{"formula": "RhNb3S6", "sg": "P6322", "xc": "r2SCAN meta-GGA", "formation energy [eV/atom]": -1.19}
{"formula": "SrIn2Ga", "sg": "P4/nmm", "xc": "r2SCAN meta-GGA", "formation energy [eV/atom]": -0.40}
{"formula": "C6H14N8O2", "sg": "C2/c", "xc": "r²SCAN+rVV10", "formation energy [eV/atom]": -0.20}
{"formula": "TaPd6Te", "sg": "P4/mmm", "xc": "r2SCAN meta-GGA", "formation energy [eV/atom]": -0.36}
{"formula": "Cr3Mn3B4", "sg": "Amm2", "xc": "r2SCAN meta-GGA", "formation energy [eV/atom]": -0.33}
{"formula": "PtCu4Au", "sg": "Immm", "xc": "r2SCAN meta-GGA", "formation energy [eV/atom]": -0.05}
{"formula": "CH3NH3SnCl3", "sg": "Pm", "xc": "r²SCAN+rVV10", "formation energy [eV/atom]": -0.67}
{"formula": "Yb3Ni13B2", "sg": "P6/mmm", "xc": "r2SCAN meta-GGA", "formation energy [eV/atom]": -0.32}
{"formula": "BaCu2Sn2", "sg": "I4/mmm", "xc": "r2SCAN meta-GGA", "formation energy [eV/atom]": -0.36}
{"formula": "Sr2Ag4Sn3Bi", "sg": "P-4m2", "xc": "r2SCAN meta-GGA", "formation energy [eV/atom]": -0.35}
{"formula": "Ti2ON2", "sg": "P1", "xc": "r2SCAN meta-GGA", "formation energy [eV/atom]": -2.13}
{"formula": "Zr3Ti2Rh3", "sg": "Immm", "xc": "r2SCAN meta-GGA", "formation energy [eV/atom]": -0.62}
{"formula": "LiGdSi", "sg": "P-62m", "xc": "r2SCAN meta-GGA", "formation energy [eV/atom]": -0.61}
{"formula": "Cd2Nb2O7", "sg": "Ima2", "xc": "r2SCAN meta-GGA", "formation energy [eV/atom]": -2.35}
{"formula": "LaY2MgAu4", "sg": "R-3m", "xc": "r2SCAN meta-GGA", "formation energy [eV/atom]": -0.83}
{"formula": "La3NiIr", "sg": "C2/m", "xc": "r2SCAN meta-GGA", "formation energy [eV/atom]": -0.47}